Calculated properties

1. Ge2SbAlTe5 [No. 156]: DFT-LDA ΔH_f -0.2 eV per atom
2. YSc2AlN4 [No. 1], 50% unlike-species pairs, P1 ordering: SCAN (remark: doubtful: it includes the strain energy of another functional's geometry) ΔH_f -1.8 eV per atom
3. Mg3ZnS3Se [No. 6]: DFT (PBEsol) ΔH_f -1.2 eV per atom
4. Co2PbSb [Amm2]: DFT (PBE) ΔH_f 0.2 eV per atom
5. Cu2SeI2 [No. 47]: DFT-LDA ΔH_f -0.1 eV per atom
6. Ga5AlAs5Sb [No. 156]: DFT (PBE) ΔH_f -0.3 eV per atom
7. Ta2W2Se5Te3 [No. 156]: PET-MAD-S 1.6 (machine-learned potential) (remark: doubtful: it includes the strain energy of another functional's geometry) ΔH_f -0.5 eV per atom
8. In4Ga2AsSb5 [No. 156]: DFT (PBEsol) ΔH_f -0.1 eV per atom
9. BaPr3Ni2O8 [Amm2]: PBE+U ΔH_f -2.8 eV per atom
10. IrAg2CuAl2 [No. 115]: MS2 (remark: doubtful: it includes the strain energy of another functional's geometry) ΔH_f 0.0 eV per atom
11. Sc2CO5 [No. 44]: PBE+D3(BJ) ΔH_f -2.5 eV per atom
12. HfZr2GeO8 [P2/m]: DFT (PBEsol) ΔH_f -2.9 eV per atom
13. Zn2ScAl3O8 [No. 166]: SevenNet-0 (machine-learned potential) ΔH_f -2.7 eV per atom
14. LiPbI3 [No. 221]: r2SCAN meta-GGA (remark: doubtful: it includes the strain energy of another functional's geometry) ΔH_f -0.8 eV per atom
15. RhIrO4 [No. 65]: r2SCAN meta-GGA (remark: doubtful: it includes the strain energy of another functional's geometry) ΔH_f -1.0 eV per atom
16. 2H-SiGe: DFT (PBE) ΔH_f 0.0 eV per atom
17. KCrAs2S7 [No. 5]: DFT (PBEsol) ΔH_f -0.4 eV per atom
18. CoPt2Cu2 [No. 160]: DFT (PBEsol) ΔH_f 0.0 eV per atom
19. BaCaZr2O6 [Imm2]: DFT (PBE) ΔH_f -3.3 eV per atom
20. 21R-SiC: MACE-MPA-0 (machine-learned potential) ΔH_f -0.3 eV per atom; vs measured: SiC (3C, F-43m): formation enthalpy -62.7 kJ/mol (298 K)
21. PbTiO2Te [No. 123]: DFT-LDA ΔH_f -1.5 eV per atom
22. TlSbS3 [No. 62]: DFT (PBEsol) (remark: doubtful: it includes the strain energy of another functional's geometry) ΔH_f -0.2 eV per atom
23. Lu2PN [No. 123]: DFT (PBE) ΔH_f -1.4 eV per atom
24. NbMoO4 [No. 12]: DFT (PBEsol) ΔH_f -2.3 eV per atom